Within GGA-PBE, Vac_N× (site 3 of 3) in rhombohedral In1 N5 Sc4 (R-3m, #166) (30-atom cell, from the pure elements) (remark: doubtful: it includes the strain energy of another functional's geometry) is found to have a formation energy of 4.03 eV. Ga_Al× in rhombohedral Al1 Ga2 N5 Sc2 (R-3m, #166) (40-atom cell, from the pure elements) was studied in optB86b-vdW (remark: doubtful: it includes the strain energy of another functional's geometry), where its formation energy equals 2.43 eV. Within GGA-PBE, Vac_O× (site 1 of 7) in rhombohedral Mg3 O7 Zn4 (R3m, #160) (42-atom cell, from the pure elements) is found to have a formation energy of 4.24 eV. A neutral C vacancy (3-fold site) in TlVC2 (R3m) (28-atom cell, from the pure elements) was studied in BLYP (remark: doubtful: it includes the strain energy of another functional's geometry), where its formation energy equals 0.81 eV.